Simulation summary

RPBE predicts that NiAl (CsCl prototype) with Al replaced by W at the Σ5 [001](210) STGB (1.36 solutes per nm² of boundary) (remark: not checked against measurements) has a segregation energy from the same sort of site in bulk NiAl (negative if bound) at the most stable site of -0.75 eV.